Simulation summary

Formula & Space group & Theory & Remark & Formation energy [eV per atom] \\
\hline
Na2Li2CaBi2 & R-3m, rhombohedral & SCAN+rVV10 & - & -0.67 \\
Sc4IrAg2Zn & R-3m, rhombohedral & HSE06 & - & -0.56 \\
ordered AlP0.25As0.75 & Amm2, orthorhombic & MACE-MPA-0 (machine-learned potential) & - & -0.52 \\
KTlBiH & P3m1, trigonal & PBEsol & - & -0.10 \\
ordered AgInS1.5Te0.25Se0.25 & P1, triclinic & PBEsol & - & -0.39 \\
ordered SnSe1.5Te0.5 & R3m, rhombohedral & optB88-vdW & doubtful: it includes the strain energy of another functional's geometry & -0.12 \\
Hf2Si6C7Ge & R3m, rhombohedral & PBEsol & - & -0.01 \\
Sc2Cd & I4/mmm, tetragonal & vdW-DF3-opt2 & doubtful: it includes the strain energy of another functional's geometry & -0.19 \\
MnPd2Al4 & R-3m & PBEsol & - & -0.60 \\
AgIn4 & R-3m, rhombohedral & HSE06 & doubtful: it includes the strain energy of another functional's geometry & 0.01 \\
Hf6InGaN & F-43m, cubic & HSE06 & doubtful: it includes the strain energy of another functional's geometry & -0.56 \\
TiW3Si2C6 & P3m1, trigonal & r2SCAN & - & 0.17 \\